First-principles data

Q: What does HSE give for LaTiO2N (I212121)?
A: The magnetization M is 0.00 Bohr magnetons per atom.

Q: What does r²SCAN give for the Zr2MnFe3 (10-11) surface (R-3m)?
A: The γ_surf is 2.27 J/m².

Task: estimate the r2SCAN+rVV10 result for the La10Sb3Te3 (0001) surface (P-62m).
Answer: γ_surf 0.91 J/m²

Q: What does r2SCAN+U give for PbMn24Si7O32F16 (Cm)?
A: The density ρ is 4.30 g cm⁻³ and the ΔE vs. competing phases is 41 meV per atom.

Q: What does r²SCAN give for AgZnGaTe3 (I-42d)?
A: The atomic volume is 29.9 Å3/atom.

Q: What does r²SCAN give for Mo12NiSi3 (Pmmm)?
A: The formation enthalpy is -0.24 eV per atom.

Task: estimate the r²SCAN result for Na3GdI6 (C2).
Answer: bulk modulus K 10 GPa

Task: estimate the evGW0 result for chalcopyrite LiInS2.
Answer: calculated band gap 4.05 eV
Measurements on LiInS2 (orthorhombic, Pna21) find a band gap of 3.57 eV (direct).

Task: estimate the r²SCAN result for the (31-2) surface of η2-CuAl (C2/m).
Answer: γ_surf 1.43 J/m²

Task: estimate the HSE06+D3 result for MgGeBr4 (R-3m).
Answer: atomic volume 27.1 Å3/atom

Task: estimate the r²SCAN result for the CaPd4Sb2 (211) surface (P42/mnm).
Answer: γ_surf 0.92 J/m²

Task: estimate the r2SCAN+rVV10 result for the UB12 (211) surface (Fm-3m).
Answer: γ_surf 3.51 J/m²

Q: What does r²SCAN give for the TaNiSi (112) surface (Pnma) (spin-paired calculation)?
A: The γ_surf is 2.53 J/m².

Task: estimate the r²SCAN result for ScIr3B2 (P6/mmm) (remark: the magnetic order is undecided).
Answer: magnetization M 0.00 Bohr magnetons per atom

Q: What does r²SCAN give for HgSb2O6 (P-31m)?
A: The density ρ is 7.50 g cm⁻³, the ΔE vs. competing phases is -11 meV per atom and the cohesion energy is 3.79 eV per atom.

Task: estimate the r²SCAN result for Ba3SrSb2O9 (P63/m).
Answer: formation enthalpy -2.54 eV per atom

Task: estimate the r2SCAN+rVV10 result for Ba2InSbSe5 (Cmc21).
Answer: density ρ 5.59 g cm⁻³, ΔE vs. competing phases -11 meV per atom and cohesion energy 4.00 eV per atom
Experiment gives Ba2InSbSe5 (orthorhombic) a density of 5.65 g/cm³ (153 K, calculated from X-ray cell).

Task: estimate the the study of doping limits (r2SCAN, against HSE06's band edges) result for ScNb2O6 (P21/c).
Answer: p-type dopability limit above the valence band edge 1.09 eV

Task: estimate the r2SCAN+rVV10 result for Au2TlSb2 (C2/m).
Answer: bulk modulus K 55 GPa

Q: What does r2SCANh give for In26AsN27 (F-43m)?
A: The formation enthalpy is -0.05 eV per atom.

Task: estimate the r2SCAN+U result for In11VW12O48 (Cmmm).
Answer: formation enthalpy -2.10 eV per atom

Q: What does r²SCAN give for Hf2NbC2 (C2/m)?
A: The modulus of rigidity (G) is 110 GPa and the Young's modulus is 279 GPa.

Task: estimate the r2SCAN+rVV10 result for CsCuSe4 (P212121).
Answer: calculated band gap 1.30 eV

Task: estimate the r2SCAN+U+rVV10 result for the (100) surface of NiO (Fm-3m).
Answer: ionization potential (IP) 5.24 eV
In experiments on NiO (Fm-3m), the ionisation energy is 5.4 eV.